Computed values

Formula & System & Theory & Result \\
\hline
gaseous BF3(NH3) & name: amminetrifluoroboron & ωB97X-D3(BJ) & E_ZPE 1.431 eV; lowest harmonic vibrational frequency 135 cm^-1; ω_max (harmonic) 3608 cm^-1 \\
gaseous C2F5COF⁺ & doublet, cation of: pentafluoropropionyl fluoride & ωB97X-D3(BJ) & E_ZPE 1.011 eV \\
gaseous InMe(OEt) & name: ethoxo(methyl)indium & ωB97X-D3(BJ) & E_ZPE 2.851 eV \\
gaseous AlH(nPr)⁺ & singlet, cation of: hydrido(propyl)aluminium & ωB97X-D3(BJ) & E_ZPE 2.721 eV \\
gaseous MoO(NH2)⁺ & triplet, cation of: amidooxomolybdenum & ωB97X-D3(BJ) & E_ZPE 0.761 eV; lowest harmonic vibrational frequency 208 cm^-1; ω_max (harmonic) 3605 cm^-1 \\
gaseous PF2Br⁺ & doublet, cation of: bromodifluorophosphine & ωB97X-D3(BJ) & E_ZPE 0.211 eV \\
gaseous InCl2(Me-amd)⁺ & doublet, cation of: dichloro(N,N'-dimethylacetamidinato)indium & ωB97X-D3(BJ) & E_ZPE 3.608 eV \\
gaseous NbF3Cl2⁻ & doublet, anion of: dichlorotrifluoroniobium & ωB97X-D3(BJ) & E_ZPE 0.222 eV; lowest harmonic vibrational frequency 70 cm^-1; ω_max (harmonic) 671 cm^-1 \\
gaseous Ni(CO)2(py)⁻ & doublet, anion of: dicarbonyl(pyridine)nickel & ωB97X-D3(BJ) & E_ZPE 2.806 eV \\
gaseous GaMe2(acac)⁺ & doublet, cation of: (acetylacetonato)dimethylgallium & ωB97X-D3(BJ) & E_ZPE 5.015 eV \\
gaseous SiF3(SMe) & name: trifluoro(methanethiolato)silane & ωB97X-D3(BJ) & E_ZPE 1.349 eV \\
gaseous Pt(OH) & name: hydroxoplatinum & ωB97X-D3(BJ) & E_ZPE 0.329 eV \\